DFT results

Within SevenNet-l3i5 (machine-learned potential), KLiTaNbO₆ (space group C2, no. 5) (remark: doubtful: the cell and its end members may not have kept one structure) is found to have an E_mix (ref. KLiTa₂O₆ and KLiNb₂O₆, both C2) of 1.936 meV atom⁻¹.